Calculations on the lithium silver chloride Li5AgCl6 (space group P-3m1) (-4.5% uniaxial strain along [1-100]) with DFT-PBE yield a calculated Eg^dir of 3.489 eV.
Calculations on In2Ga2P3As (space group Pm) with DFT-PBE yield an effective mass of electrons of 0.05 mₑ.